Formula & Space group & Case & Theory & Remark & Result & experiment \\
\hline
CdZn3Li4As4 & P-43m, cubic & - & rSCAN & doubtful: it includes the strain energy of another functional's geometry & ΔE_mix vs. F-43m LiCdAs and F-43m LiZnAs 8.119 meV/atom & - \\
GaAlIn3ScN6 & Cm, monoclinic & - & HSE03 & - & calculated E_g 1.87 eV & - \\
full-Heusler Co2MnSi & - & (110) facet, d_slab = 7.9 Å & r2SCAN+rVV10 & - & average DOS within approximately ±0.2 eV of the Fermi level 0.468 states/eV per atom; spin polarization near the Fermi level 27.62 %; maximum atom-resolved spin moment 3.592 μB & - \\
Si3GeSn2 & P3m1, trigonal & neutral Si_i, 24-atom cell, chemical potentials of the pure elements & PBE & - & formation enthalpy 2.47 eV & - \\
RuGe & Pm-3m, cubic & neutral Ge_Ru, Ru-rich limit, 32-atom supercell & r²SCAN & doubtful & formation enthalpy 4.12 eV & - \\
Al2Ga2Sb3As & R3m, rhombohedral & - & rev-vdW-DF2 & doubtful: it includes the strain energy of another functional's geometry & enthalpy of formation -0.20 eV/atom & - \\
SnSi2Ge3 & Pmn21 & (100) surface, 4.0 Å film, hydrogen-capped & HSE06 & - & calculated E_g 2.80 eV & - \\
rock-salt TiC & Fm-3m & (110) surface, 6.1 Å film & PBEsol & - & work function 3.72 eV & work function = 3.7 eV ((110) face) \\
AlGaPAs & P3m1, trigonal & S_As, 1/9 substitution & PBEsol & doubtful & cell spin magnetic moment 0.267 μB; maximum atom-resolved spin moment 0.009 μB & - \\
ordered W0.5Mo0.5Al5 & P312, trigonal & Si_Al (site 4 of 5), 1/40 substitution & PBEsol & - & average DOS within approximately ±0.4 eV of the Fermi level 0.204 states/eV per atom & - \\
Ge2SbGaTe5 & P3m1 & neutral Sb-on-Te antisite (next to 3 Ga), 36-atom cell, from the pure elements & LDA & doubtful: it includes the strain energy of another functional's geometry & formation enthalpy 0.34 eV & - \\
WZrN2 & P-6m2, hexagonal & - & PBE & - & volume 12.9 Å³ per atom & - \\
Pd3TaTi2Ge3 & Amm2, orthorhombic & - & r²SCAN & - & average DOS within approximately ±0.4 eV of the Fermi level 0.524 states/eV per atom & - \\
SnGeBi4Se8 & Cm & sheet, 1 layer & r2SCAN+D3(BJ) & doubtful & electron affinity χ 5.66 eV & - \\
ordered Zr0.5Ti0.5O2 & - & (100) thin film, around 10 angstroms thick, outermost oxygen swapped out for sulfur & PBEsol & - & mean nearest-neighbor separation 1.957 Å; vertical height h between the lowest and highest atoms 10.67 Å; minimum distance d_min from a substitution site to any atom in the rest of the slab 2.457 Å & - \\
AlZr2N MAX phase & - & (10-10) facet, d_slab = 11.3 Å & r²SCAN & - & average DOS within approximately ±0.2 eV of the Fermi level 0.615 states/eV per atom & - \\